According to r2SCAN ΔSCF on r2SCAN+rVV10 geometries, a C atom (in C8H20HfO4; bonded to 3 H and C; C-C 1.51 Å) of reacted Hf(OEt)4 (split into C6H15HfO3 (on O) and C2H5O (on Si)) on amorphous SiO2 with 4.1 OH per nm² (coverage 0.34 per nm²) (remark: its lab check passed, but had no case like this; one small patch, and a learned potential made the glass; the surface is metastable, as it has a lower form; other products may be lower) has a core-level C 1s binding energy (from the vacuum level of the adsorbate-free surface, calibrated to one measured line) of 290.76 eV.